{"compound": "Ir growth on Ir(100) by thermal ALD with alternating Ir(EtCp)(chd) and CH3OH pulses", "system": "doses: 10 Pa for 2 s then 100 Pa for 10 s, with 5 s purges, chd: 1,3-cyclohexadiene", "method": "a mean-field microkinetic model on r2SCAN+rVV10//rev-vdW-DF2 (worse than guessing on published processes)", "remark": "this model missed its lab check; the model has no sink for the precursor's carbon, so any that stays limits growth; no growth of Ir, with solid C favoured; that may be false, as this functional puts deposition too far uphill", "net Ir growth per cycle (100 °C) [atoms/nm²]": 0.00, "net Ir growth per cycle (200 °C) [atoms/nm²]": 0.00, "net Ir growth per cycle (300 °C) [atoms/nm²]": 0.00, "net Ir growth per cycle (400 °C) [atoms/nm²]": 0.00}